Calculated properties

According to B3LYP-D4/C-PCM, the third transition state in the aqueous cleavage of the Si-Si bond of SiH-Si at a corner of a ten-atom cage cut from silicon and capped with H, as on a (111) face (a cluster model of silicon) by NH2O⁻ (3 further explicit waters, etchant at 1 mol/L, associative path; at this point: H transfer) has a r(Si–Si_leaving) of 4.221 Å and an absolute value of the imaginary frequency of 1638 cm^-1.

According to B3LYP-D4/C-PCM, the intermediate in the aqueous oxidation of the Si-Si bond of SiH2F-SiH3 (a cluster model of silicon) by peracetic acid with HF (3 further explicit waters, etchant at 1 mol/L, its parts already together, multistep oxidation; at this point: adduct) has a r(Si–Si_leaving) of 2.366 Å, a Si–O bond distance (new bond) of 1.971 Å and an angle between the newly formed bond and the leaving-group bond of 82 degrees.

At the B3LYP-D4/C-PCM level, the first transition state in the aqueous cleavage of the Si-Si bond of SiH3-SiH3 (a cluster model of silicon) by OH⁻ (no further explicit waters, etchant at 1 mol/L, associative path; at this point: Si-O forms) (remark: the vibrations don't confirm a saddle) shows a r(Si–Si_leaving) of 2.334 Å, an absolute value of the imaginary frequency of 22 cm^-1, a length of the partially formed Si-O bond of 2.924 Å and an angle θ between the incipient bond and the bond to the leaving group (LG) of 68 degrees.

At the B3LYP-D4/C-PCM level, the first transition state in the aqueous cleavage of the Si-Si bond of SiH3-SiH3 (a cluster model of silicon) by HF (6 further explicit waters, etchant at 1 mol/L, associative path; at this point: Si-F forms) shows a r(Si–Si_leaving) of 2.338 Å, an absolute value of the imaginary frequency of 86 cm^-1, a length of the partially formed Si-F bond of 2.251 Å and an angle θ between the incipient bond and the bond to the leaving group (LG) of 77 degrees.

At the B3LYP-D4/C-PCM level, INT2 for cleavage of the Si-Si bond of the silicon model cluster Si(SiH$_3$)F$_2$-SiH$_3$ by OH⁻ in aqueous solution (no further explicit waters, etchant at 1 mol/L, associative path; at this point: with the bond broken and a new group on the center) shows a r(Si–Si_leaving) of 4.105 Å, a Si–O bond distance (new bond) of 1.607 Å and an angle between the newly formed bond and the leaving-group bond of 45 degrees.

At the B3LYP-D4/C-PCM level, the second transition structure in the aqueous cleavage of the silicon-silicon bond of SiF$_3$-SiH(SiH$_3$)$_2$ (a cluster model of silicon) by F⁻ (3 further explicit waters, etchant at 1 mol/L, associative path; at this point: Si-O forms) shows a r(Si–Si_leaving) of 2.360 Å, an absolute value of the imaginary frequency of 68 cm^-1, a length of the partially formed Si-O bond of 2.654 Å and an angle θ between the incipient bond and the bond to the leaving group (LG) of 80 degrees.

According to B3LYP-D4/C-PCM, the first intermediate in the aqueous cleavage of the Si-Si bond of SiH2-SiH2 in the ring SiH2(SiH2)5 (a cluster model of amorphous silicon) by HF2⁻ (3 further explicit waters, etchant at 1 mol/L, associative path; at this point: adduct) has a r(Si–Si_leaving) of 2.478 Å, a Si–F bond distance (new bond) of 1.887 Å and an angle between the newly formed bond and the leaving-group bond of 177 degrees.

At the B3LYP-D4/C-PCM level, INT2 for cleavage of the Si-Si bond of the silicon model cluster SiF$_3$-SiH$_2$F by HF$_2$⁻ in aqueous solution (3 further explicit waters, etchant at 1 mol/L, associative path; at this point: adduct) shows a r(Si–Si_leaving) of 2.336 Å.

According to B3LYP-D4/C-PCM, the intermediate in the aqueous oxidation of the Si-Si bond of SiHF-Si on an edge of a ten-atom cage cut from silicon and capped with H, as on a (100) face (a cluster model of silicon) by ClO⁻ (3 further explicit waters, etchant at 1 mol/L, multistep oxidation; at this point: adduct) has a r(Si–Si_leaving) of 2.373 Å, a Si–O bond distance (new bond) of 1.894 Å and an angle between the newly formed bond and the leaving-group bond of 84 degrees.

At the B3LYP-D4/C-PCM level, the second transition state in the aqueous oxidation of the Si-Si bond of Si(OH)3-Si(SiH3)2GeH3 (a cluster model of SiGe) by HO2⁻ (3 further explicit waters, etchant at 1 mol/L, multistep oxidation; at this point: Si-O forms, Si-Si breaks, O-O breaks and 2 H transfers) shows a r(Si–Si_leaving) of 2.476 Å and an absolute value of the imaginary frequency of 454 cm^-1.

At the B3LYP-D4/C-PCM level, the second intermediate in the aqueous cleavage of the Si-Si bond of Si(OH)3-Si(SiH3)3 (a cluster model of silicon) by F⁻ (3 further explicit waters, etchant at 1 mol/L, associative path; at this point: with the bond broken and a new group on the center) shows a r(Si–Si_leaving) of 4.118 Å, a Si–F bond distance (new bond) of 1.611 Å and an angle between the newly formed bond and the leaving-group bond of 93 degrees.

According to B3LYP-D4/C-PCM, the first transition state in the aqueous cleavage of the Si-Si bond of SiF3-Si(SiH3)2GeH3 (a cluster model of SiGe) by HF (3 further explicit waters, etchant at 1 mol/L, associative path; at this point: Si-F forms and H transfer) has a r(Si–Si_leaving) of 2.319 Å, an absolute value of the imaginary frequency of 120 cm^-1, a length of the partially formed Si-F bond of 2.440 Å and an angle θ between the incipient bond and the bond to the leaving group (LG) of 79 degrees.